- polar Pca2₁ Hf0.5Zr0.5O2 containing Tb on 12.5% of cation sites together with compensating O-site vacancies on 3.12% of O sites, zero stress, single Hf14Zr14Tb4O62 SQS, single domain, axis 1 ∥ long axis, axis 3 ∥ P (fluorite reference): HSE06 hybrid DFT (remark: not checked against measurements) piezoelectric coefficient d31 0.9 pm/V, piezoelectric coefficient d32 -2.8 pm/V, piezoelectric coefficient d15 2.8 pm/V, piezoelectric coefficient d24 8.6 pm/V
- vacancy-compensated Y-doped Pca2₁ ZrO2 (Y on 12.5% of cation sites, vacancies on 3.12% of O sites) with the dopants filling adjacent cation planes normal to b in turn, cell and ions relaxed to zero stress, Zr28Y4O62 cell, single-domain state, 1 along the long axis, 3 along P measured from the fluorite phase: r2SCAN meta-GGA (remark: not checked against measurements; the polar phase is strongly distorted) piezoelectric coefficient d31 -0.8 pm/V, piezoelectric coefficient d32 -2.6 pm/V, piezoelectric coefficient d15 0.0 pm/V, piezoelectric coefficient d24 12.7 pm/V
- wurtzite GaN with Sb on 4.17% of the cation sites, stress-free, one quasi-random Ga46Sb2N48 cell, single domain: r2SCAN+rVV10 (remark: this method missed its lab check) piezoelectric coefficient d31 -1.0 pm/V, piezoelectric coefficient d15 -2.9 pm/V
- ZrO2 in the polar orthorhombic Pca2_1 structure with Gd replacing 6.25% and Ge replacing 3.12% of the cations, charge-balanced by vacancies on 1.56% of the O sites, zero stress, single Zr29Gd2GeO63 SQS, single domain, axis 1 ∥ long axis, axis 3 ∥ P (fluorite reference): GGA-PBEsol (remark: not checked against measurements) piezoelectric coefficient d31 -0.3 pm/V, piezoelectric coefficient d32 -3.4 pm/V, piezoelectric coefficient d15 2.6 pm/V, piezoelectric coefficient d24 15.8 pm/V
- polar orthorhombic (Pca21) Hf0.5Zr0.5O2 with V on 6.25% of the cation sites and N on 3.12% of the anion sites, stress-free, one quasi-random Hf15Zr15V2O62N2 cell, single domain, axis 1 the long one and 3 along the polarization as counted from fluorite: r2SCAN+rVV10 (remark: not checked against measurements) piezoelectric coefficient d31 -6.5 pm/V, piezoelectric coefficient d32 -2.6 pm/V, piezoelectric coefficient d15 -6.0 pm/V, piezoelectric coefficient d24 7.5 pm/V
- Y-doped wurtzite ZnO with Y on 8.33% of cation sites and charge-compensating vacancies on 4.17% of cation sites, fully relaxed, single Zn42Y4O48 SQS, single domain: r2SCAN meta-GGA (remark: the same calculation in r2SCAN+rVV10 missed its lab check; uncertain, as one strain is very soft) piezoelectric coefficient d31 -7.4 pm/V, piezoelectric coefficient d15 -17.7 pm/V
- polar Pca2₁ Hf0.5Zr0.5O2 containing Sc on 18.8% of cation sites together with compensating O-site vacancies on 4.69% of O sites, zero stress, single Hf13Zr13Sc6O61 SQS, single domain, axis 1 ∥ long axis, axis 3 ∥ P (fluorite reference): GGA-PBEsol (remark: not checked against measurements; the polar phase is strongly distorted; a more distorted form of the stress-free polar phase is lower; uncertain, as one strain is very soft) piezoelectric coefficient d31 4.5 pm/V, piezoelectric coefficient d32 -3.2 pm/V, piezoelectric coefficient d15 8.2 pm/V, piezoelectric coefficient d24 15.9 pm/V
- polar orthorhombic (Pca21) HfO2 with In on 18.8% of the cation sites and compensating vacancies on 4.69% of the O sites, stress-free, one quasi-random Hf26In6O61 cell, single domain, axis 1 the long one and 3 along the polarization as counted from fluorite: r2SCAN+rVV10 (remark: not checked against measurements) piezoelectric coefficient d31 0.4 pm/V, piezoelectric coefficient d32 -1.0 pm/V, piezoelectric coefficient d15 2.5 pm/V, piezoelectric coefficient d24 12.6 pm/V
- HfO2 in the polar orthorhombic Pca2_1 structure with La replacing 12.5% and Ti replacing 6.25% of the cations, charge-balanced by vacancies on 3.12% of the O sites, zero stress, single Hf26La4Ti2O62 SQS, single domain, axis 1 ∥ long axis, axis 3 ∥ P (fluorite reference): r2SCAN meta-GGA (remark: not checked against measurements; the polar phase is strongly distorted; uncertain, as one strain is very soft) piezoelectric coefficient d31 -4.5 pm/V, piezoelectric coefficient d32 0.9 pm/V, piezoelectric coefficient d15 -12.6 pm/V, piezoelectric coefficient d24 5.0 pm/V
- Zn-Ti co-doped wurtzite Al0.67Sc0.33N with 8.33% Zn and 8.33% Ti on the cation sites, fully relaxed, single Al24Sc16Ti4Zn4N48 SQS, single domain: GGA-PBEsol (remark: the same calculation in r2SCAN+rVV10 missed its lab check; uncertain, as one strain is very soft) piezoelectric coefficient d31 -27.5 pm/V, piezoelectric coefficient d15 -2.1 pm/V
- ferroelectric HfO2 (space group Pca2_1) doped with yttrium at 12.5% of the cation sites in clusters of neighboring atoms and compensated by vacancies at 3.12% of the oxygen sites, cell and ions relaxed to zero stress, Hf28Y4O62 cell, single-domain state, 1 along the long axis, 3 along P measured from the fluorite phase: DFT-LDA (remark: not checked against measurements) piezoelectric coefficient d31 1.0 pm/V, piezoelectric coefficient d32 -2.3 pm/V, piezoelectric coefficient d15 4.2 pm/V, piezoelectric coefficient d24 10.6 pm/V
- ZrO2 in the polar orthorhombic Pca2_1 structure with Gd replacing 12.5% and Ge replacing 6.25% of the cations, charge-balanced by vacancies on 3.12% of the O sites, zero stress, single Zr26Gd4Ge2O62 SQS, single domain, axis 1 ∥ long axis, axis 3 ∥ P (fluorite reference): r2SCAN+rVV10 (remark: not checked against measurements; the polar phase is strongly distorted) piezoelectric coefficient d31 6.1 pm/V, piezoelectric coefficient d32 -2.7 pm/V, piezoelectric coefficient d15 2.4 pm/V, piezoelectric coefficient d24 11.9 pm/V
- ZrO2 in the polar orthorhombic Pca2_1 structure with Gd replacing 6.25% and Si replacing 3.12% of the cations, charge-balanced by vacancies on 1.56% of the O sites, zero stress, single Zr29Gd2SiO63 SQS, single domain, axis 1 ∥ long axis, axis 3 ∥ P (fluorite reference): DFT-LDA (remark: not checked against measurements) piezoelectric coefficient d31 2.9 pm/V, piezoelectric coefficient d32 -3.6 pm/V, piezoelectric coefficient d15 4.3 pm/V, piezoelectric coefficient d24 14.4 pm/V
- Sc-doped wurtzite Zn0.67Mg0.33O with Sc on 4.17% of cation sites and charge-compensating vacancies on 2.08% of cation sites, fully relaxed, single Zn29Mg16Sc2O48 SQS, single domain: r2SCAN meta-GGA (remark: the same calculation in r2SCAN+rVV10 missed its lab check) piezoelectric coefficient d31 -9.4 pm/V, piezoelectric coefficient d15 -9.0 pm/V
- polar orthorhombic (Pca21) Hf0.5Zr0.5O2 with Ge on 6.25% of the cation sites and Ti on 6.25% of the cation sites, stress-free, one quasi-random Hf14Zr14Ge2Ti2O64 cell, single domain, axis 1 the long one and 3 along the polarization as counted from fluorite: HSE06 hybrid DFT (remark: not checked against measurements; the polar phase is strongly distorted; uncertain, as one strain is very soft) piezoelectric coefficient d31 -32.7 pm/V, piezoelectric coefficient d32 8.1 pm/V, piezoelectric coefficient d15 -28.6 pm/V, piezoelectric coefficient d24 9.4 pm/V
- polar Pca2₁ phase of HfO2 with 12.5 cat.% Ga and 12.5 cat.% Nb, zero stress, single Hf24Ga4Nb4O64 SQS, single domain, axis 1 ∥ long axis, axis 3 ∥ P (fluorite reference): r2SCAN+rVV10 (remark: not checked against measurements; uncertain, as one strain is very soft) piezoelectric coefficient d31 -12.7 pm/V, piezoelectric coefficient d32 -2.2 pm/V, piezoelectric coefficient d15 -8.9 pm/V, piezoelectric coefficient d24 10.0 pm/V
- polar Pca2₁ Hf0.75Zr0.25O2 containing La on 12.5% of cation sites together with compensating O-site vacancies on 3.12% of O sites, zero stress, single Hf21Zr7La4O62 SQS, single domain, axis 1 ∥ long axis, axis 3 ∥ P (fluorite reference): DFT-LDA (remark: not checked against measurements; uncertain, as one strain is very soft) piezoelectric coefficient d31 0.0 pm/V, piezoelectric coefficient d32 -4.4 pm/V, piezoelectric coefficient d15 2.9 pm/V, piezoelectric coefficient d24 7.6 pm/V
- polar orthorhombic (Pca21) Hf0.5Zr0.5O2 with Sb on 12.5% of the cation sites and compensating vacancies on 3.12% of the O sites, stress-free, one quasi-random Hf14Zr14Sb4O62 cell, single domain, axis 1 the long one and 3 along the polarization as counted from fluorite: HSE06 hybrid DFT (remark: not checked against measurements; uncertain, as one strain is very soft) piezoelectric coefficient d31 -8.9 pm/V, piezoelectric coefficient d32 -3.4 pm/V, piezoelectric coefficient d15 -28.9 pm/V, piezoelectric coefficient d24 9.6 pm/V
- ZrO2 in the polar orthorhombic Pca2_1 structure with Y replacing 6.25% and Ti replacing 3.12% of the cations, charge-balanced by vacancies on 1.56% of the O sites, zero stress, single Zr29Y2TiO63 SQS, single domain, axis 1 ∥ long axis, axis 3 ∥ P (fluorite reference): r2SCAN+rVV10 (remark: not checked against measurements; uncertain, as one strain is very soft) piezoelectric coefficient d31 -2.4 pm/V, piezoelectric coefficient d32 -3.1 pm/V, piezoelectric coefficient d15 -2.4 pm/V, piezoelectric coefficient d24 9.8 pm/V
- Mo-substituted orthorhombic Pca2_1 ZrO2 (Mo on 12.5% of cation sites) compensated by vacancies on 6.25% of cation sites, zero stress, single Zr26Mo4O64 SQS, single domain, axis 1 ∥ long axis, axis 3 ∥ P (fluorite reference): DFT-LDA (remark: not checked against measurements; uncertain, as one strain is very soft) piezoelectric coefficient d31 -3.3 pm/V, piezoelectric coefficient d32 -4.3 pm/V, piezoelectric coefficient d15 -3.6 pm/V, piezoelectric coefficient d24 14.9 pm/V